DFT results

When LiSnBr3 (space group R3c) is calculated with r²SCAN, the largest e$_{33}$ over all crystal orientations is 1.05 C/m², the d$_h$ is 72.6 pC/N, the maximum thickness-mode coupling k_t² for longitudinal bulk acoustic waves is 40.0 %, the minimum principal piezoelectric strain coefficient for a field along the polar axis is 17.2 pC/N, the largest squared coupling factor of the thickness-shear mode is 43.0 % and the largest thin-film transverse piezoelectric coefficient e31,f is 0.91 C/m².